{"formula": "Al4GaAs4Sb", "sg": "Imm2, No. 44", "case": "(001) biaxial strain, ε = +0.75%", "xc": "DFT (r2SCAN)", "harmonic average of the effective mass of holes over crystal directions [m₀]": 0.245, "elastic strain energy [meV per atom]": 0.916, "average of the two in-plane principal stresses (tension taken as positive) [GPa]": 0.827}
{"formula": "Ga3Ca4Ge", "sg": "Pmm2, No. 25", "xc": "DFT (r2SCAN)", "mass per unit volume [g/cc]": 3.535, "average distance from each atom to its closest neighbor [Å]": 2.871, "a [Å]": 4.215, "unit-cell edge length b [Å]": 4.443, "cell length c [Å]": 11.09, "Ca-site bond length averaged over the 7 nearest neighbours [Å]": 3.190}
{"formula": "Bi4CaSrO8", "sg": "Cm, No. 8", "xc": "r2SCAN+D3(BJ)", "mass per unit volume [g/cc]": 7.458, "average distance from each atom to its closest neighbor [Å]": 2.120, "a [Å]": 19.10, "unit-cell edge length b [Å]": 4.292, "cell length c [Å]": 5.944, "lattice parameter β (conventional cell) [deg]": 94.16}
{"formula": "AlBi2S4I", "sg": "C2/m, No. 12", "case": "(001) biaxial strain, ε = -2%", "xc": "PET-MAD-S 1.6 (machine-learned potential)", "elastic strain energy [meV per atom]": 5.459, "average of the two in-plane principal stresses (tension taken as positive) [GPa]": -1.717}